ωB97M-V/SMD//B3LYP-D4 run on aqueous cleavage of the Si-C bond of Si(OH)F2-CH2SiH3 (a cluster model of SiC or SiCO) by water (helped by NH3), associative attack at 1 molar etchant, with 3 more water molecules included explicitly (remark: this method missed its lab check) finished: electronic energy of the pre-reaction complex with respect to the separated reactants = -60.7 kJ/mol, Eel(TS1) − Eel(separated reactants) for Si–O bond formation with H transfer = -21.2 kJ/mol, electronic energy of the adduct intermediate relative to the separated reactants = -82.6 kJ/mol, ΔE(TS2, Si–C cleavage + H transfer) vs. separated reactants = 68.0 kJ/mol, electronic energy of the post-reaction complex with respect to the separated reactants = -163.7 kJ/mol
ωB97M-V/SMD//B3LYP-D4 run on the aqueous cleavage of the Ga-N bond of GaCl2(H2O)-NHGa(OH)2(H2O) (a cluster model of GaN) by H2O2 (keeping its O-O bond), 3 further explicit waters, etchant at 1 mol/L, a path on which the metal first binds the new group (remark: this method missed its lab check; includes the metal's uptake of water; the metal may hold too few waters; forms with a further bridge, which can be much lower, were left out) finished: electronic energy of the pre-reaction complex with respect to the separated reactants = -62.6 kJ/mol, Eel(TS1) − Eel(separated reactants) for Ga–O bond formation with H transfer = -41.7 kJ/mol, electronic energy of the intermediate (bond intact, new non-water ligand on the metal) relative to separated reactants = -62.4 kJ/mol, electronic energy of TS2 (Ga-N bond cleavage) relative to the separated reactants = -4.7 kJ/mol, electronic energy of the post-reaction complex with respect to the separated reactants = -76.4 kJ/mol
ωB97M-V/SMD//B3LYP-D4 run on silicon nitride wet-etch step in which H2O cleaves the Si-N bond of the model cluster Si(OH)3-NHSiH3 in aqueous solution, 1 further explicit water, in pure water, associative path (remark: this method missed its lab check) finished: electronic energy of the pre-reaction complex with respect to the separated reactants = -34.7 kJ/mol, ΔEel(separated reactants → TS1, Si–O formation + 2 H transfers) = 48.0 kJ/mol, electronic energy of the adduct intermediate relative to the separated reactants = -34.8 kJ/mol, electronic energy of TS2 (Si-N bond cleavage) relative to the separated reactants = -26.7 kJ/mol, electronic energy of the post-reaction complex with respect to the separated reactants = -59.2 kJ/mol
ωB97M-V/SMD//B3LYP-D4 run on the aqueous cleavage of the Ga-N bond of GaCl2(H2O)-NHGa(OH)2(H2O) (a cluster model of GaN) by HCl, 3 further explicit waters, etchant at 1 mol/L, its parts already together, a path on which the metal first binds the new group (remark: this method missed its lab check; includes the metal's uptake of water; the metal may hold too few waters; forms with a further bridge, which can be much lower, were left out) finished: electronic energy of the pre-reaction complex with respect to the separated reactants = -85.8 kJ/mol, electronic energy of the Ga–Cl bond-forming first transition state with respect to the separated reactants = -60.6 kJ/mol, electronic energy of the intermediate (bond intact, new non-water ligand on the metal) relative to separated reactants = -94.5 kJ/mol, electronic energy of TS2 (Ga-N bond cleavage) relative to the separated reactants = -30.3 kJ/mol, electronic energy of the post-reaction complex with respect to the separated reactants = -111.3 kJ/mol
ωB97M-V/SMD//B3LYP-D4 run on OH⁻ attack in aqueous solution that breaks the Si–Si bond of SiH-Si at a (111)-type corner of a ten-atom silicon cage passivated with hydrogen, associative attack at 1 molar etchant, with 3 more water molecules included explicitly (remark: this method missed its lab check) finished: electronic energy of the pre-reaction complex with respect to the separated reactants = -24.0 kJ/mol, electronic energy of the Si–O bond-forming first transition state with respect to the separated reactants = -10.1 kJ/mol, electronic energy ΔE of the first intermediate (an adduct) with the separated reactants as zero = -44.3 kJ/mol, ΔE_elec of INT2 (bond broken, new group on the center) vs. separated reactants = -45.8 kJ/mol, electronic energy of TS3 (H transfer) relative to the separated reactants = -1.1 kJ/mol, electronic energy of the post-reaction complex with respect to the separated reactants = -102.4 kJ/mol
ωB97M-V/SMD//B3LYP-D4 run on aqueous-phase oxidation of the Si-Si bond of SiH3-SiH3 (Si cluster model) by HO2⁻, multistep oxidation, 1 extra explicit water, 1 M etchant (remark: this method missed its lab check; with so few waters the separated reactants lie too high, so the etchant seems too reactive) finished: electronic energy of the pre-reaction complex with respect to the separated reactants = -21.8 kJ/mol, electronic energy of the Si–O bond-forming first transition state with respect to the separated reactants = -23.8 kJ/mol, electronic energy of the intermediate before bond cleavage, relative to separated reactants = -41.5 kJ/mol, electronic energy of the second transition state relative to the separated reactants (Si-O forms, Si-Si breaks and O-O breaks) = -6.7 kJ/mol, electronic energy of the post-reaction complex with respect to the separated reactants = -558.5 kJ/mol
ωB97M-V/SMD//B3LYP-D4 run on the aqueous cleavage of the Ge-Ge bond of GeH2(GeH3)-GeH3 (a cluster model of germanium) by water, 1 further explicit water, in pure water, direct path with no adduct (remark: this method missed its lab check) finished: electronic energy of the pre-reaction complex with respect to the separated reactants = -17.9 kJ/mol, electronic energy of the transition state relative to the separated reactants (Ge-O forms, Ge-Ge breaks and H transfer) = 156.0 kJ/mol, electronic energy of the post-reaction complex with respect to the separated reactants = 7.5 kJ/mol
ωB97M-V/SMD//B3LYP-D4 run on aqueous Zr(OH)3-OZr(OH)3 + F⁻ reaction (Zr–O cleavage, ZrO2 cluster model), 4 additional explicit waters, etchant concentration 1 mol/L, via initial coordination of the entering group to the metal (remark: this method missed its lab check; includes the metal's uptake of water; the metal may hold too few waters; forms with a further bridge, which can be much lower, were left out) finished: electronic energy of the pre-reaction complex with respect to the separated reactants = -157.9 kJ/mol, electronic energy of the Zr–F bond-forming first transition state with respect to the separated reactants = -135.9 kJ/mol, electronic energy of the intermediate (bond intact, new non-water ligand on the metal) relative to separated reactants = -193.4 kJ/mol, electronic energy of TS2 (Zr-O bond cleavage) relative to the separated reactants = -145.6 kJ/mol, electronic energy of the post-reaction complex with respect to the separated reactants = -167.9 kJ/mol
ωB97M-V/SMD//B3LYP-D4 run on neutral aqueous hydrolysis of Ti(OH)3–OTi(OH)3 (a cluster mimicking TiO2) at the Ti–O bond, hydrolysis in pure H₂O, 3 explicit waters in addition to the reactants (remark: this method missed its lab check; includes the metal's uptake of water; the metal may hold too few waters; forms with a further bridge, which can be much lower, were left out) finished: electronic energy of the pre-reaction complex with respect to the separated reactants = -74.2 kJ/mol, classical barrier height for Ti–O bond rupture relative to separated reactants = -41.1 kJ/mol, electronic energy of the post-reaction complex with respect to the separated reactants = -45.5 kJ/mol
ωB97M-V/SMD//B3LYP-D4 run on reaction of HF with AlCl2(H2O)–OAl(OH)2(H2O) (model compound for Al2O3) that cleaves the Al–O linkage in aqueous solution, 3 additional explicit waters, etchant concentration 1 mol/L, via initial coordination of the entering group to the metal (remark: this method missed its lab check; includes the metal's uptake of water; the metal may hold too few waters; forms with a further bridge, which can be much lower, were left out) finished: electronic energy of the pre-reaction complex with respect to the separated reactants = -107.7 kJ/mol, electronic energy of the Al–F bond-forming first transition state with respect to the separated reactants = -86.6 kJ/mol, electronic energy of the intermediate (bond intact, new non-water ligand on the metal) relative to separated reactants = -143.4 kJ/mol, electronic energy of TS2 (Al-O bond cleavage) relative to the separated reactants = -99.1 kJ/mol, electronic energy of the post-reaction complex with respect to the separated reactants = -126.0 kJ/mol
ωB97M-V/SMD//B3LYP-D4 run on the aqueous cleavage of the Si-O bond of Si(OSiH3)3-OH (a cluster model of SiO2) by water (helped by acetic acid), 3 further explicit waters, etchant at 1 mol/L, associative path (remark: this method missed its lab check) finished: electronic energy of the pre-reaction complex with respect to the separated reactants = -48.5 kJ/mol, electronic energy of the Si–O bond-forming first transition state with respect to the separated reactants = -12.3 kJ/mol, electronic energy of the adduct intermediate relative to the separated reactants = -17.2 kJ/mol, electronic energy of the second transition state (Si–O bond breaking with 2 hydrogen transfers) with respect to the isolated reactants = 16.4 kJ/mol, electronic energy of the post-reaction complex with respect to the separated reactants = -47.1 kJ/mol
ωB97M-V/SMD//B3LYP-D4 run on H3O⁺-mediated Hf–O bond hydrolysis in HfF3–OHf(OH)3 (HfO2 cluster model) in aqueous solution, 3 more waters included explicitly, 1 mol dm⁻³ etchant, proceeds by hydrolysis (remark: this method missed its lab check; includes the metal's uptake of water; the metal may hold too few waters; forms with a further bridge, which can be much lower, were left out) finished: electronic energy of the pre-reaction complex with respect to the separated reactants = -231.9 kJ/mol, classical barrier height for Hf–O bond rupture relative to separated reactants = -157.6 kJ/mol, electronic energy of the post-reaction complex with respect to the separated reactants = -181.5 kJ/mol